First-principles data

Crystal & Symmetry & Case & Method & Remark & Result \\
\hline
ZrIr3Ge2Si2 & Pm & - & AM05 & - & density of states within about 0.2 eV of the Fermi level 0.470 states/eV per atom \\
HgTa$_3$ & Pm$\bar{3}$n & - & PET-MAD-S 1.6 (machine-learned potential) & - & bulk modulus 177 GPa \\
Al$_5$Ni$_2$Ta & I4/mmm & at 6 GPa & r²SCAN & - & bulk modulus 178 GPa \\
BaO$_6$SnTi$_2$ & Cm & - & r²SCAN & - & density 5.765 g/cm³; mean distance to the nearest neighbour 1.990 Å; lattice constant a 5.817 Å; lattice constant b 5.670 Å; lattice constant c 7.819 Å; β of the conventional cell 90.00 ° \\
VMnFeGa & P4222 & - & SevenNet-0 (machine-learned potential) & - & volume 12 Å³ per atom \\
Mo$_2$Ti & Fd$\bar{3}$m & - & EAM (force field) & - & longitudinal speed of sound in a polycrystal 5.804 km/s; transverse speed of sound in a polycrystal 3.038 km/s; elastic Debye temperature 389.1 K \\
Pd$_2$Zn$_3$ & P$\bar{3}$m1 & (0001) biaxial strain, ε = +3% & GGA-PBEsol & - & density of states within about 0.2 eV of the Fermi level 0.366 states/eV per atom; energy relative to the unstrained cell 16.06 meV/atom; mean in-plane stress, positive in tension 5.826 GPa \\
Fe$_2$P$_2$U & P4/nmm & (001) biaxial strain, ε = +0.5% & MACE-MPA-0 (machine-learned potential) & - & lowest optical phonon at the zone centre (negative if imaginary) 60.40 cm⁻¹ \\
BaH$_4$O$_4$P$_2$ & Ccce & -1% [001] uniaxial strain & r²SCAN+D4 & - & hole mass (harmonic mean over directions) 1.514 m_e \\
CdH$_{12}$O$_9$Te & R3 & at 4.5 GPa & DSH & - & theoretical band gap 7.7 eV \\
Cd7HgS7Se & R3m & - & PET-OMAD-S (machine-learned potential) & - & volume 25 Å³ per atom \\
Ag$_2$O$_2$Pd & Immm & (010) biaxial strain, ε = -1% & PET-MAD-S 1.6 (machine-learned potential) & - & lowest optical phonon at the zone centre (negative if imaginary) 29.70 cm⁻¹ \\
KO$_2$Ta & P6$_3$/mmc & - & GGA-PBEsol & - & volume 12 Å³ per atom \\
AlKSe$_2$ & I4/mcm & (001) biaxial strain, ε = +1.2% & HSE & - & theoretical band gap 3.9 eV \\
MgSc$_4$Se$_8$Zn & F$\bar{4}$3m & (001) biaxial strain, ε = +1% & mBJ & - & theoretical smallest direct gap 1.425 eV \\
ordered SnSe$_{0.5}$Te$_{0.5}$ & Pmn2$_1$ & - & r²SCAN+rVV10 & - & density 6.173 g/cm³; mean distance to the nearest neighbour 2.848 Å; lattice constant a 4.268 Å; lattice constant b 11.84 Å; lattice constant c 4.729 Å; mean distance from the Sn site to its 3 nearest neighbours 2.871 Å \\
Rh4CuAl5 & P4/mmm & - & GGA-PBEsol & - & theoretical band gap 0.0 eV \\
Fe$_2$SnTi & P4/mmm & - & rVV10 & without LO-TO splitting & highest zone-center phonon frequency 292 cm⁻¹ \\
Au$_8$InPd$_2$Sn & P$\bar{1}$ & - & PET-OMat-S (machine-learned potential) & - & volume 18 Å³ per atom \\
La2FeRhO6 & R-3 & - & r²SCAN & - & volume 12 Å³ per atom \\
HgZn3S4 & P3m1 & +2% biaxial strain in the (0001) plane & CHGNet 0.3.0 (machine-learned potential) & - & energy relative to the unstrained cell 4.785 meV/atom; mean in-plane stress, positive in tension 1.703 GPa \\
V11Co & Immm & +2.4% uniaxial strain along [001] & GGA-PBEsol & - & density of states within about 0.4 eV of the Fermi level 1.278 states/eV per atom; energy relative to the unstrained cell 2.339 meV/atom; uniaxial stress, positive in tension 2.098 GPa \\
Pt12AlSi3 & P4/mmm & - & DFT-LDA & - & density of states within about 0.4 eV of the Fermi level 0.381 states/eV per atom \\
CaLa$_2$O$_6$Sn & R$\bar{3}$ & - & r²SCAN & - & formation energy -3.1 eV per atom \\
Fe$_6$GeMn & P$\bar{6}$m2 & +1.2% [11$\bar{2}$0] uniaxial strain & r²SCAN & - & volume 12 Å³ per atom \\
Co3Ni3Ge2Si4 & Pm & - & MS2 & doubtful: the average over energy may be far from the value at the Fermi level itself, and can even change the other way & density of states within about 0.4 eV of the Fermi level 0.508 states/eV per atom \\
Bi$_6$O$_8$Te & R$\bar{3}$ & - & HSE & - & onset of strong absorption (10 per μm) 2.945 eV; reflectance at 589 nm 21.66 %; refractive index at 589 nm 2.741; extinction coefficient at 589 nm 0.000; refractive index at 193 nm 1.801; extinction coefficient at 193 nm 1.542 \\
C$_{12}$H$_{12}$N$_2$Te$_2$ & P$\bar{1}$ & at 1 GPa & DFT-LDA & doubtful: the cell isn't fully relaxed & theoretical band gap 1.0 eV \\
BrFO$_2$ & Cc & at 3 GPa & SevenNet-l3i5+D3(BJ) (machine-learned potential) & - & volume 14 Å³ per atom \\
ordered W$_{0.5}$Mo$_{0.5}$S$_2$ & - & isolated sheet & HSEsol & - & theoretical band gap 2.2 eV \\
Ge3PbC4 & Pm & - & GGA-PBEsol & - & volume 15 Å³ per atom \\
In$_4$Mn$_8$Ta$_3$Ti & Pm$\bar{3}$m & - & PBEsol+DMFT & - & largest lasting moment of a d shell in the paramagnet 1.416 μB; largest instantaneous moment of a d shell 2.384 μB; mass enhancement of the quasiparticles 2.772 \\